Computed values

Formula & Symmetry & System & Functional & Remark & Result \\
\hline
CaAuZn2Ge & #107 & neutral zinc monovacancy, 25-atom cell & r2SCAN meta-GGA & - & density of states within about 0.4 eV of the Fermi level 0.363 states/eV per atom \\
Hf5Pt3 & #140 & - & r2SCAN+SOC & - & density of states within about 0.4 eV of the Fermi level 0.935 states/eV per atom \\
Hf2Bi3Sb3 & Cm & - & HSE06 hybrid DFT & - & density of states within about 0.4 eV of the Fermi level 0.398 states/eV per atom; shear modulus (Hill average) 40.88 GPa; Young's modulus (Hill average) 103.5 GPa; highest zone-centre vibration of the computed cell 158.7 cm⁻¹; Poisson's ratio (Hill average) 0.266; longitudinal speed of sound in a polycrystal 3.452 km/s \\
orthorhombic YPdAl & - & neutral aluminum self-interstitial, 24-atom cell & HSEsol & - & density of states within about 0.4 eV of the Fermi level 0.419 states/eV per atom \\
Ba3Au2In7 & #12 & neutral barium monovacancy (16-fold site), 36-atom cell & HSE06 hybrid DFT & - & density of states within about 0.4 eV of the Fermi level 0.412 states/eV per atom \\
Ag11AuAlSn3 & #123 & - & HISS & doubtful & density of states within about 0.4 eV of the Fermi level 0.223 states/eV per atom \\
Pt2Al3 & #164 & - & PBEsol+SOC & - & density of states within about 0.4 eV of the Fermi level 0.193 states/eV per atom \\
Ca2Nb3O8 & #12 & antimony-on-niobium substitution (site 2 of 2), 1 in 6 & HSE03 & doubtful: the average over energy may be far from the value at the Fermi level itself, and can even change the other way & density of states within about 0.4 eV of the Fermi level 0.101 states/eV per atom \\
ScPt2Zn3 & #191 & neutral zinc antisite on the platinum site, 36-atom cell & r2SCAN meta-GGA & - & density of states within about 0.4 eV of the Fermi level 0.464 states/eV per atom \\
InAu2SbBi2 & #8 & - & vdW-DF3-opt2 & - & density of states within about 0.4 eV of the Fermi level 0.401 states/eV per atom \\
SrIrSi & P213 & As substituting for Si, 1 in 8 & r2SCAN+D3(BJ)-ATM & - & density of states within about 0.4 eV of the Fermi level 0.528 states/eV per atom \\
Y2Pd6Si & #166 & - & optB86b-vdW & - & density of states within about 0.4 eV of the Fermi level 0.372 states/eV per atom \\
Ti2Rh & #139 & lithium-on-rhodium substitution, 1 in 9 & HSE06 hybrid DFT & - & density of states within about 0.4 eV of the Fermi level 0.424 states/eV per atom \\
In5GaN4As2 & #8 & - & HSE06 hybrid DFT & - & density of states within about 0.4 eV of the Fermi level 0.051 states/eV per atom \\
BaPdGa & #194 & strontium-on-barium substitution, 25% Sr & HSE06 hybrid DFT & - & density of states within about 0.4 eV of the Fermi level 0.633 states/eV per atom \\
B2 NiAl & #221 & cobalt-on-aluminum substitution, 1 in 16 & DFT-LDA & - & density of states within about 0.4 eV of the Fermi level 0.505 states/eV per atom; net spin moment of the cell 0.000 μB; largest spin moment on one atom 0.000 μB \\
La2RuN3 & #71 & carbon-on-nitrogen substitution (next to 2 Ru), 1 in 15 & HSE06 hybrid DFT & - & density of states within about 0.4 eV of the Fermi level 0.218 states/eV per atom \\
UBiTe & P4/nmm & - & PBEsol+SOC & - & density of states within about 0.4 eV of the Fermi level 1.847 states/eV per atom; largest spin moment on one atom 2.073 μB; largest orbital moment on one atom, in size 3.193 μB \\
La2Ir2Al2Ga & #12 & - & r2SCAN+SOC & - & density of states within about 0.4 eV of the Fermi level 0.555 states/eV per atom; energy of mixing from La2Ir2Al3 and La2Ir2Ga3 in the C2/m structure 6.028 meV/atom \\
D022 VPt3 & - & lithium-on-platinum substitution (site 2 of 2), 1 in 24 & HSE06 hybrid DFT & - & density of states within about 0.4 eV of the Fermi level 0.501 states/eV per atom; spin polarisation near the Fermi level 27.28 %; net spin moment of the cell 9.953 μB; largest spin moment on one atom 1.895 μB \\
Nb3Te4 & P63/m & Ca substituting for Nb, 1 in 12 & DFT (PBEsol) & - & density of states within about 0.4 eV of the Fermi level 0.443 states/eV per atom \\
Ta2Ge & I4/mcm & neutral N interstitial, 24-atom cell & OFR2 & - & density of states within about 0.4 eV of the Fermi level 0.557 states/eV per atom \\
Zr2TiAl3 & P63/mmc & neutral Ti vacancy, 36-atom cell & HSE12s & doubtful: the average over energy may be far from the value at the Fermi level itself, and can even change the other way & density of states within about 0.4 eV of the Fermi level 0.593 states/eV per atom \\
BaRhPd2Ga4 & #166 & neutral gallium monovacancy (13-fold site), 32-atom cell & EV93 & - & density of states within about 0.4 eV of the Fermi level 0.446 states/eV per atom \\